Calculated properties

r²SCAN predicts that wurtzite ZnO with Be on 8.33% of the cation sites ((0001) film at +3% biaxial strain, one quasi-random Zn44Be4O48 cell) (remark: not checked against measurements) has an a-axis lattice parameter of 3.284 angstrom and a c-axis lattice constant of 4.979 angstrom.
HISS predicts that a Si dangling bond back-bonded to three C atoms near the interface of SiO2 on the polar faces of 4H-SiC (model 3) (0.6 Å into the 4H-SiC from interface 1, the Si face, (0001), of 4H-SiC against SiO2, total charge 0, reaction: Si• + HCl → Si-Cl + H) (remark: one path at one site in one model; the released atom ends up bonded, not free; not checked against measurements) has an energy barrier from the initial state to the transition state of 0.63 eV, a reverse reaction barrier of 3.30 eV and a reaction energy (negative = exothermic) of -2.67 eV.
r2SCAN+rVV10//rev-vdW-DF2 gives the elementary step Si2H6* → SiH3SiH2* + H* on the Cl-precovered (6.3 per nm²) Si-terminated PtSi(011) surface, axes b < a < c (A = 1.58 nm²) (remark: not checked against measurements; the surface itself rearranges) a reaction energy for separately adsorbed reactants and products of 0.06 eV.
a mean-field microkinetic model on optB88-vdW//rev-vdW-DF2 (worse than guessing on published processes) predicts that a thermal MoI4–SiH3N(CH3)2 ALD cycle for MoSi2 on the Mo/Si-terminated (110) face of tetragonal MoSi2 (doses: 10 Pa for 2 s then 100 Pa for 10 s, with 5 s purges) (remark: this model missed its lab check; growth from the precursor alone may be false; some by-products' volatility is assumed; saturation is unsure, as dense layers rebuild the surface; self-limited growth) has a net growth per cycle (GPC) of Mo at 300 °C of 0.28 atoms/nm² and a net growth per cycle (GPC) of Si at 300 °C of 0.56 atoms/nm².
RPBE//r2SCAN+rVV10 predicts that the initially bare NiSi(010) surface (Pnma, shortest axis b) at an adsorbed N coverage of 14.2 nm⁻² (cell area 1.13 nm²) (remark: a rebuilt layer, which a real surface needn't reach; the starting surface has a lower form) has a Φ of 4.85 eV and a ΔWF vs. unmodified surface of 0.30 eV.
ωB97M-V//ωB97X-D3(BJ) gives the gas-phase dissociation ScCp2(SiH3)⁻ → ScCp(SiH3) + Cp⁻ (remark: not checked against measurements) a reaction energy for dissociation at 0 K of 3.37 eV.
LAK on r2SCAN geometries gives an O atom (bonded to 3 Ga; 3.38 Å from the defect) at interstitial H (charge -1; as a hydroxyl; nearest metals Zn at 2.5 Å, Ga at 2.5 Å, Zn at 2.6 Å, Ga at 2.8 Å and Ga at 3.0 Å) in amorphous Ga-Zn oxide (Ga:Zn = 5:1) (remark: such values missed their lab check; a learned potential made the glass; metals trap two of the electrons) an electric quadrupole coupling constant C_Q of the O-17 nucleus of 5.61 MHz.
r2SCAN+rVV10//rev-vdW-DF2 gives the bond scission of adsorbed CH3NC(CH3)O that gives CH3C(O)NCH2* and H* on cobalt (0001) (remark: the same calculation in rev-vdW-DF2 missed its lab check) a barrier height from the adsorbed reactant to the transition state of 0.85 eV.
rev-vdW-DF2 with spin-orbit coupling gives an antiparallel bilayer of GaSe-type GaTe in AbbA CbbC stacking (sites lettered from the bottom, anions in capitals) (remark: not checked against measurements) a VBM relative to the vacuum level above (at 0.12 of the way from Γ to K) of -4.974 eV, a layer 1 contribution to the VBM (layers counted from the bottom) of 50 %, a layer 2 contribution to the VBM (layers counted from the bottom) of 50 %, an energy of the conduction band bottom at M with the top-side vacuum level set to zero of -4.181 eV, a CBM weight on layer 1 from the bottom of 50 % and a CBM weight on layer 2 from the bottom of 50 %.
r²SCAN predicts that Ge on As's site in InAl3As4 (P-43m) (an ordered alloy) has a Q_Bader(Ge), q = 0 of -1.69 e and a Q_Bader(Ge), q = -1 of -1.88 e.
PW6B95-D3(BJ)//ωB97X-D3(BJ) gives the gas-phase insertion RhCl(PF3)2 + SiCl2 → Rh(SiCl3)(PF3)2 (remark: the same calculation in ωB97M-V missed its lab check on transition metals' reaction enthalpies; the bond is only partly broken in the product) a 298 K reaction enthalpy of -228.8 kJ/mol.
CCSD(T)//ωB97X-D3(BJ) predicts that gaseous Hf(GeH3)Cl3 (name: trichloro(germyl)hafnium) (remark: not checked against measurements) has a vertical IP of 9.73 eV, an IP_ad of 9.00 eV, a vertical electron affinity EA_v of 0.93 eV, an adiabatic electron affinity EA_ad of 1.36 eV and a vertical electron detachment energy of the anion of 2.05 eV.
RPBE//rev-vdW-DF2 predicts that the reaction Me-amd* → CH3CNCH3* + CH3N* on Co/Si-terminated CoSi2(110) (Me-amd: N,N'-dimethylacetamidinate) (remark: not checked against measurements) has a reaction energy for separately adsorbed reactants and products of -0.65 eV.
TASK on r2SCAN+rVV10 geometries gives the Pt(111)/wz-Al0.67Sc0.33N(0001)/Pt(111) heterostructure under short-circuit conditions (8 cation planes thick, ordered alloy with zigzag chains of the rarer cation, fcc Pt strained to fit the film, abrupt single-domain model, with Mo in place of the metal of the electrode's first plane at its top interface, at the top electrode) (remark: the same calculation in r2SCAN+rVV10 missed its lab check; an electrode reconstructed; includes any change in the interface's bonding) a ferroelectric modulation of the electron barrier height (polarisation away from minus towards the electrode) of -0.77 eV.
r²SCAN predicts that a tungsten-for-silicon substitution (W_Si) in 3C-silicon carbide (F-43m) (q = +1, spin S = 1/2) has an interatomic separation r(W-C) for the 4 C atoms closest to W of 1.99 angstrom.
one-shot HSE06 on r2SCAN+rVV10 orbitals and geometries predicts that a substrate-free Hf0.5Zr0.5O2 film 6 cation layers thick, cut parallel to the (101) plane of the tetragonal P42/nmc crystal (Miller indices referred to a 3.6 × 3.6 × 5.2 Å cell, Hf and Zr alternating plane by plane, unpassivated, 1 Mg on Hf sites and 1 O vacancy per 45 Å² surface cell, dopants in the central layers) (remark: not checked against measurements; includes the doped film's leaving its phase; the k-mesh can miss a band edge) has an ionization energy of the surface with the higher vacuum level of 7.43 eV, an ionisation energy on the lower-vacuum-level side of 7.36 eV, an electron affinity referenced to the higher of the slab's two vacuum levels of 2.14 eV, an EA (lower-vacuum-level face) of 2.06 eV and a calculated band-gap energy (counting any surface states) of 5.30 eV.
HSE06 ΔSCF gives a Si atom (bonded to 2 N at 1.81 to 1.85 Å and 2 Si at 2.25 to 2.32 Å; 1.1 Å from the defect's centre; 3.7 Å into the amorphous Si3N4 from the interface at the N face (000-1) of Al0.25Ga0.75N) at an N vacancy (charge -1; 3.7 Å into the amorphous Si3N4 from the interface at the N face (000-1) of Al0.25Ga0.75N) in a stack of Si3N4 on the polar faces of Al0.25Ga0.75N (remark: atoms' shifts narrowly missed their lab check; one small model of the interface; the frozen core made Si's shifts 12% too large in test molecules) a Si 2p CLS vs. mean BE inside defect-free a-Si3N4 of -1.30 eV.
BEEF-vdW on rescaled rev-vdW-DF2 geometries predicts that an interstitial F atom in the subsurface layers of the Co/Si-terminated CoSi(100) slab (weakest-bound of 4 F_ads per cell (5.1 nm⁻²) taken to its lowest-energy F_sub site ≤ 2.15 Å deep, the rest remaining F_ads) (remark: the same calculation in rev-vdW-DF2 missed its lab check on pure metals) has a relative energy vs. surface F of 4.76 eV.
a mean-field microkinetic model on RPBE//rev-vdW-DF2 (worse than guessing on published processes) predicts that Pt grown on Pt(111) by thermal MeCpPtMe3/(CH3)3CNH2 ALD (doses: 10 Pa for 2 s then 100 Pa for 10 s, with 5 s purges) (remark: this model missed its lab check; the model has no sink for the precursor's carbon, so any that stays limits growth; no growth of Pt; that may be false, as this functional puts deposition too far uphill) has a net growth per cycle (GPC) of Pt at 100 °C of 0.00 atoms/nm², a net growth per cycle (GPC) of Pt at 200 °C of 0.00 atoms/nm², a net growth per cycle (GPC) of Pt at 300 °C of 0.00 atoms/nm² and a net growth per cycle (GPC) of Pt at 400 °C of 0.00 atoms/nm².
rev-vdW-DF2 predicts that solid Pr(diglyme)(hfac)3 (crystalline molecular solid, P21/c, 4 formula units per primitive unit cell, crystallographic disorder removed in the model) (remark: this method missed its lab check on differences between like compounds; this functional's sublimation energies depend on the pseudopotentials) has an electronic energy change on sublimation (no vibrational terms) of 156.7 kJ/mol, a heat of sublimation at 298 K (approximated as static energy − 2RT) of 151.8 kJ/mol, a ΔE (crystal → unrelaxed gas-phase molecules) of 173.6 kJ/mol and a ΔE_relax (isolated molecule, crystal geometry → optimized geometry) of -16.9 kJ/mol.
r2SCAN+rVV10 gives Zr-substituted perovskite PbTiO3 (4 Zr on Ti sites per 8 formula units) (one SQS, stress-free, space group Cc) (remark: not checked against measurements) a largest O displacement magnitude u_max from ideal positions of 0.34 angstrom.
r²SCAN predicts that Cu at the Σ9 (114)[1-10] symmetric tilt grain boundary in bcc W (on W sites, solute coverage 1.17 atoms/nm²) has a nearest-neighbor Cu-W distance (shortest) of 2.54 angstrom, a Bader partial charge on the Cu solute of -0.60 e and a normal expansion relative to the clean grain boundary of -0.09 angstrom.
HSE06//r2SCAN+rVV10 gives bixbyite-type Y2O3(111) with 1.5 HBr per nm² adsorbed on the clean surface (cell area 1.94 nm²) a vacuum-referenced VBM of the slab's upper half of -6.99 eV and an E_LUMO − E_vac for the upper half of the slab of -1.64 eV.
r²SCAN gives Cd on Ga's site next to interstitial F in wurtzite GaN (P63mc) (in its lowest form at each charge) (remark: the pair may not be bound; not checked against measurements) a relaxation volume (charge state -2, electron reservoir at the VBM) of 17.0 Å³, a charge-state -2 relaxation volume, Fermi level pinned to the conduction band edge of 5.6 Å³, a ∂E^f/∂ε_biax, (001) plane, tensile ε > 0, q = -2, EF = VBM of -279 meV/%, a rate of change of the formation energy with uniaxial-stress tensile strain along [100], q = -2, Fermi energy at the valence band edge, lowest value over orientations of -103 meV/% and a formation energy change per unit tensile strain under [100] uniaxial stress, highest value over orientations, q = -2, EF at the valence band maximum of -90 meV/%.
r2SCAN ΔSCF on r2SCAN+rVV10 geometries gives a Cl atom (in Cl5Si2; bonded to Si; one of 5 alike) of the adsorbed product of the step Ge-H* + Si2Cl6 → Ge-Si(SiCl3)Cl2* + HCl (SiCl3 = trichlorosilyl) on H-terminated Ge(100)-(2×1) (one H per dimer atom) (at a coverage of 0.78/nm²) (remark: not checked against measurements; the product may have lower forms) a Cl 2p3/2 binding energy shift relative to Cl bonded to Si in gas-phase Si2Cl6 of -1.55 eV, a Cl 2p3/2 binding-energy shift excluding final-state relaxation, relative to Cl bound to Si in gaseous Si2Cl6 of -0.31 eV and a screening contribution to the Cl 2p3/2 binding energy shift with respect to Cl bound to Si in gaseous Si2Cl6 of -1.24 eV.
r²SCAN gives a Zn atom (bonded to 4 O; 3.60 Å from the defect) at an O vacancy holding one H (charge -1; as H on metal; the missing O was bonded to 4 Zn; nearest metals Zn at 1.6 Å, Zn at 1.7 Å, Zn at 1.7 Å, Zn at 2.2 Å and Zn at 3.5 Å) in amorphous Ga-Zn oxide (Ga:Zn = 1:5) (remark: such values missed their lab check; a learned potential made the glass; metals trap two of the electrons, and in HSE06 such forms are almost never as stable as charge +1) a QCC C_Q for Zn-67 of -13.9 MHz and an EFG asymmetry parameter η of 0.82.
r2SCAN+rVV10//rev-vdW-DF2 predicts that the reaction Al(Cp)* → Al* + (Cp)* on Al/Cu-terminated θ-CuAl2(101) (remark: this method puts whole depositions too far uphill) has a reaction energy for separately adsorbed reactants and products of -0.03 eV.
r2SCAN+rVV10 gives the reaction Zr-O + H2 → Zr-H + H-O of one molecule with one Zr-O bond in amorphous Zr2Al2O7 (at one 2.17 Å bond picked as typical, with the attacked Zr bonded to 7 O, and the leaving O to 1 Al and 2 Zr at angles of 97° and 107° to the bond, in the product) (remark: a learned potential made the glass; other bonds change too; the attacked bond doesn't fully break) a Bader charge on Zr at the site of attack of 2.58 e, a QTAIM charge of the leaving O atom of -1.42 e, a Bader effective charge of the attacking H atom from the molecule of -0.61 e and a Bader effective charge of the H atom that undergoes transfer of 0.64 e.
HSE06 at r2SCAN's lattice predicts that interstitial Al in α-Al2O3 (R-3c) (charge -1, C1 symmetry) (remark: the structure may be metastable in r2SCAN) has an average distance between the defect Al atom and 3 neighboring O atoms of 1.906 angstrom.
ωB97M-V//ωB97X-D3(BJ) gives the vapor-phase oxidative addition (OA) step NiCl2 + CH4 → NiH(CH3)Cl2 an Eckart tunneling enhancement factor at 100 °C for the highest TS of the reaction on the triplet surface of 1, an Eckart tunneling enhancement factor at 200 °C for the highest TS of the reaction on the triplet surface of 1, an Eckart tunneling enhancement factor at 300 °C for the highest TS of the reaction on the triplet surface of 1 and an Eckart tunneling enhancement factor at 400 °C for the highest TS of the reaction on the triplet surface of 1.
HSE06 on r2SCAN geometries gives an O atom (bonded to 1 In and 2 Ga; 3.16 Å from the defect) at an O vacancy holding one H (charge +1; as H on metal; the missing O was bonded to 1 In, 1 Ga and 1 Zn; nearest metals Ga at 1.9 Å, In at 2.1 Å, Zn at 2.2 Å, Ga at 3.5 Å and Zn at 3.6 Å) in amorphous In-Ga-Zn oxide (In:Ga:Zn = 1:4:1) (remark: such values missed their lab check; a learned potential made the glass) an electric quadrupole coupling constant C_Q of the O-17 nucleus of 5.07 MHz.
PBEsol ΔSCF on r2SCAN+rVV10 geometries predicts that an F atom (bonded to 2 Hf of the surface) of reacted NF3 (split into NO (with O from the slab, with no bond to the surface) and 3 × F (on Hf)) on F-terminated monoclinic HfO2(001) (7.6 bridging F/nm²) (at a coverage of 0.95/nm²) (remark: not checked against measurements; one of several forms of this termination; the surface is metastable, as it has a lower form; other products may be lower) has a F 1s binding energy shift relative to F bonded to N in gas-phase NF3 of -2.88 eV.